The Hᵢ–Pd_Si complex in c-Si (charge 0, spin 1/2, about C1 symmetry, nucleus: Si with 4 Si at 2.35 to 2.36 Å, 3.85 Å from the atom with the most spin) was studied in hybrid DFT (HSE06) (remark: the isotropic part lacks core polarization), where its weakest principal silicon-29 hyperfine coupling equals -16.1 MHz, its middle principal silicon-29 HFC value by magnitude equals -16.5 MHz and its ²⁹Si A-tensor eigenvalue of greatest magnitude equals -27.2 MHz.